Computed values

- O vacancy with added N near the amorphous SiO2/amorphous InGaZnO4 interface, 1.2 Å from interface 2 on the amorphous InGaZnO4 side: HSE06 (remark: one site in one model; this method missed its lab check) isotropic N-14 hyperfine coupling constant of the atom with the largest spin density, charge state +3 20.0 MHz
- an O vacancy with added N near the interface of amorphous Al2O3 on amorphous InGaZnO4, 1.5 Å into the amorphous InGaZnO4 from interface 1: HSE06 (remark: one site in one model; this method missed its lab check) isotropic N-14 hyperfine coupling constant of the atom with the largest spin density, charge state +2 39.6 MHz